- In1 N1 V2 [R-3m]: DFT (PBEsol) K0 170 GPa
- Si5 Sn1 [P3m1]: DFT (LDA) K0 83 GPa
- Mg2 S1 Se2 Te1 Zn2 [Pmm2]: DFT (PBEsol) K0 53 GPa
- Hg3 S2 Te1 [I-4m2]: Stillinger-Weber (force field) K0 56 GPa
- In7AlP8 [F-43m]: DFT (PBEsol) K0 69 GPa
- Co2 Nb1 Ru3 [P-6m2]: DFT (PBEsol) K0 269 GPa
- As1 Pd1 Y1 [F-43m]: PET-OMAD-S+D3(BJ) (machine-learned potential) K0 120 GPa
- Cd5 S1 Se3 Te2 Zn1 [Cm]: PET-MAD-S 1.6+D3(BJ) (machine-learned potential) K0 49 GPa
- Pt1 Sr1 Zn2 [R3m]: DFT (PBEsol) K0 63 GPa
- Au2 Pt1 Zn1 [P4mm]: PET-OMat-S (machine-learned potential) K0 145 GPa
- Al3 Fe4 Ge1 [Im-3m]: MACE-MPA-0 (machine-learned potential) K0 165 GPa
- Cs1 Na1 Se1 [P-6m2]: vdW-DF3-opt1 K0 19 GPa
- Al2 As4 B3 Sb1 [R3m]: PET-OMat-S (machine-learned potential) K0 87 GPa
- Cd2 Hg2 S1 Se1 Te2 [Amm2]: PET-OMAD-S (machine-learned potential) K0 46 GPa
- CaZn2O3 [P31m]: DFT (PBEsol) K0 114 GPa
- Ca2 Ru1 [Fm-3m]: DFT (PBEsol) K0 42 GPa